{"formula": "ScN", "sg": "Fm-3m", "case": "in tension along [111], other stresses relaxed", "xc": "r2SCAN", "transverse strain along [1-10] at 1% tensile strain [%]": -0.2, "transverse strain along [1-10] at 2.5% tensile strain [%]": -0.4, "transverse strain along [1-10] at 5% tensile strain [%]": -0.7, "transverse strain along [1-10] at 7.5% tensile strain [%]": -0.9}
{"formula": "NbAl3 (niobium trialuminide)", "sg": "I4/mmm, tetragonal", "case": "D0₂₂-type, tensile strain along [101] with all other stress components relaxed", "xc": "r2SCAN", "transverse strain ε_⊥ orthogonal to [010] and the load under an applied tensile strain of 15% [%]": -1.0, "transverse strain ε_⊥ orthogonal to [010] and the load under an applied tensile strain of 17.5% [%]": -0.6, "transverse strain ε_⊥ orthogonal to [010] and the load under an applied tensile strain of 20% [%]": 0.0}
{"formula": "WSi2 (tungsten silicide)", "sg": "I4/mmm, tetragonal", "case": "C11b structure, uniaxial tension along [111], all other stress components relaxed", "xc": "r2SCAN", "remark": "past the first instability in r2SCAN", "transverse strain along [1-10] at 12.5% tensile strain [%]": -2.1, "transverse strain along [1-10] at 15% tensile strain [%]": -2.6, "transverse strain along [1-10] at 17.5% tensile strain [%]": -2.9, "transverse strain along [1-10] at 18.1% tensile strain [%]": -3.0, "transverse strain along [1-10] at 18.8% tensile strain [%]": -3.0, "transverse strain along [1-10] at 19.4% tensile strain [%]": -3.1}
{"formula": "SiC", "sg": "F-43m", "case": "in compression along [111], other stresses relaxed", "xc": "r2SCAN", "transverse strain perpendicular to the loading direction and to [1-10] at 12% compressive strain [%]": 1.7, "transverse strain perpendicular to the loading direction and to [1-10] at 14% compressive strain [%]": 2.1, "transverse strain perpendicular to the loading direction and to [1-10] at 16% compressive strain [%]": 2.7, "transverse strain perpendicular to the loading direction and to [1-10] at 18% compressive strain [%]": 3.3, "transverse strain perpendicular to the loading direction and to [1-10] at 20% compressive strain [%]": 3.9, "transverse strain perpendicular to the loading direction and to [1-10] at 22% compressive strain [%]": 4.6}
{"formula": "Co (cobalt metal)", "sg": "P6_3/mmc, hexagonal", "case": "constant hydrostatic P = −2 GPa, tension ∥ [0001], other σ_ij relaxed, σ and ε referenced to the state under P alone", "xc": "PBEsol", "transverse strain along [2-1-10] at 1% tensile strain [%]": -0.2, "transverse strain along [2-1-10] at 2.5% tensile strain [%]": -0.5, "transverse strain along [2-1-10] at 5% tensile strain [%]": -0.9, "transverse strain along [2-1-10] at 7.5% tensile strain [%]": -1.3, "transverse strain along [2-1-10] at 10% tensile strain [%]": -1.6}
{"formula": "ZrC (zirconium(IV) carbide)", "sg": "Fm-3m, cubic", "case": "under [110] uniaxial tensile stress", "xc": "r2SCAN", "transverse strain along [001] at 1% tensile strain [%]": -0.2, "transverse strain along [001] at 2.5% tensile strain [%]": -0.5, "transverse strain along [001] at 5% tensile strain [%]": -0.9, "transverse strain along [001] at 7.5% tensile strain [%]": -1.4, "transverse strain along [001] at 10% tensile strain [%]": -1.9, "transverse strain along [001] at 12.5% tensile strain [%]": -2.4}
{"formula": "Ru (elemental ruthenium)", "sg": "Fm-3m, cubic", "case": "pulled along [111] under a steady isostatic pressure of 4 GPa, otherwise free to deform, stress and strain zeroed after pressurization", "xc": "r2SCAN", "remark": "past the first instability in r2SCAN", "transverse strain along [1-10] at 5% tensile strain [%]": -0.8, "transverse strain along [1-10] at 7.5% tensile strain [%]": -1.1, "transverse strain along [1-10] at 10% tensile strain [%]": -1.5, "transverse strain along [1-10] at 12.5% tensile strain [%]": -1.8, "transverse strain along [1-10] at 15% tensile strain [%]": -2.1, "transverse strain along [1-10] at 17.5% tensile strain [%]": -2.4}
{"formula": "Ge (germanium)", "sg": "Fd-3m, cubic", "case": "ordered alloy with C on 1 of 16 Ge sites, F-43m Ge15C cell, zero net charge, [111] tensile loading, transverse and shear stresses relaxed", "xc": "r2SCAN", "transverse strain along [1-10] at 1% tensile strain [%]": -0.2, "transverse strain along [1-10] at 2.5% tensile strain [%]": -0.4, "transverse strain along [1-10] at 5% tensile strain [%]": -0.7, "transverse strain along [1-10] at 7.5% tensile strain [%]": -1.0, "transverse strain along [1-10] at 10% tensile strain [%]": -1.2, "transverse strain along [1-10] at 12.5% tensile strain [%]": -1.4}
{"formula": "MgF2 (magnesium difluoride)", "sg": "P4_2/mnm, tetragonal", "case": "rutile-type structure, uniaxial tension along [100], other stresses relaxed", "xc": "r2SCAN", "transverse strain ε_⊥ orthogonal to [010] and the load under an applied tensile strain of 30% [%]": -3.1, "transverse strain ε_⊥ orthogonal to [010] and the load under an applied tensile strain of 32.5% [%]": -3.3}
{"formula": "Sn", "sg": "I41/amd", "case": "white-tin-type structure, in tension along [100], other stresses relaxed", "xc": "r2SCAN", "transverse strain ε_⊥ orthogonal to [010] and the load under an applied tensile strain of 1% [%]": -0.2, "transverse strain ε_⊥ orthogonal to [010] and the load under an applied tensile strain of 2.5% [%]": -0.1, "transverse strain ε_⊥ orthogonal to [010] and the load under an applied tensile strain of 3.8% [%]": 0.1, "transverse strain ε_⊥ orthogonal to [010] and the load under an applied tensile strain of 4.4% [%]": 0.4, "transverse strain ε_⊥ orthogonal to [010] and the load under an applied tensile strain of 4.7% [%]": 0.7}
{"formula": "Ta (elemental tantalum)", "sg": "Im-3m, cubic", "case": "under [111] uniaxial tensile stress", "xc": "r2SCAN", "remark": "the structure may change to another form before the highest stress; past the first instability in r2SCAN", "transverse strain along [1-10] at 20% tensile strain [%]": -5.7}
{"formula": "ZnO (zinc monoxide)", "sg": "P6_3mc, hexagonal", "case": "wurtzite-type, stretched along [10-11] with transverse and shear stresses relaxed to zero", "xc": "r2SCAN", "transverse strain along [-12-10] at 1% tensile strain [%]": -0.3, "transverse strain along [-12-10] at 2.5% tensile strain [%]": -0.8, "transverse strain along [-12-10] at 5% tensile strain [%]": -1.6, "transverse strain along [-12-10] at 7.5% tensile strain [%]": -2.3, "transverse strain along [-12-10] at 10% tensile strain [%]": -2.8, "transverse strain along [-12-10] at 12.5% tensile strain [%]": -3.2}
{"formula": "HfC (hafnium(IV) carbide)", "sg": "Fm-3m, cubic", "case": "under [111] uniaxial tensile stress", "xc": "r2SCAN", "transverse strain ε_⊥ orthogonal to [1-10] and the load under an applied tensile strain of 1% [%]": -0.2, "transverse strain ε_⊥ orthogonal to [1-10] and the load under an applied tensile strain of 2.5% [%]": -0.5, "transverse strain ε_⊥ orthogonal to [1-10] and the load under an applied tensile strain of 5% [%]": -0.9, "transverse strain ε_⊥ orthogonal to [1-10] and the load under an applied tensile strain of 7.5% [%]": -1.2, "transverse strain ε_⊥ orthogonal to [1-10] and the load under an applied tensile strain of 10% [%]": -1.5, "transverse strain ε_⊥ orthogonal to [1-10] and the load under an applied tensile strain of 12.5% [%]": -1.8}
{"formula": "Cu", "sg": "Fm-3m", "case": "ordered alloy with W on 1 of 16 Cu sites, neutral Cu15W cell of symmetry Im-3m, in tension along [110], other stresses relaxed", "xc": "r2SCAN", "transverse strain ε_⊥ orthogonal to [001] and the load under an applied tensile strain of 8.1% [%]": 2.6, "transverse strain ε_⊥ orthogonal to [001] and the load under an applied tensile strain of 8.8% [%]": 3.1, "transverse strain ε_⊥ orthogonal to [001] and the load under an applied tensile strain of 10% [%]": 4.5}
{"formula": "VN", "sg": "Fm-3m", "case": "in tension along [111], other stresses relaxed", "xc": "r2SCAN", "remark": "in r2SCAN the structure is unstable, or nearly so, even before it's strained", "transverse strain along [1-10] at 45% tensile strain [%]": -8.8, "transverse strain along [1-10] at 47.5% tensile strain [%]": -9.2, "transverse strain along [1-10] at 50% tensile strain [%]": -9.4, "transverse strain along [1-10] at 52.5% tensile strain [%]": -9.6, "transverse strain along [1-10] at 55% tensile strain [%]": -9.8, "transverse strain along [1-10] at 57.5% tensile strain [%]": -10.0}